With DFT (r2SCAN), we obtain for tetragonal LaPdAuGe₂ (P4/nmm) an unscreened Drude plasma energy of 4.98 eV, an unscreened plasma energy (minimum over polarisation directions) of 3.99 eV, an energy of the lowest-lying plasmon of 12.85 eV, a percentage of solar radiation absorbed by an opaque slab of 42 %, a fraction of daylight transmitted by a 10-nm-thick film of 28 % and a width of the photon-energy range with hyperbolic dispersion of 0.00 eV.